Calculated properties

Crystal	Symmetry	Theory	Remark	Result
fcc Ni (110) on an orthorhombic SrGd₂O₄ (001) substrate	-	r2SCAN+rVV10 with HSE06 band edges	this method failed a lab check: a barrier's change between two metals on one substrate; 4f levels left out	electron barrier 2.12 eV; hole barrier 2.97 eV
tetragonal TiHf₂N₃	I4/mmm, tetragonal	r²SCAN	-	volume 11.0 Å³ per atom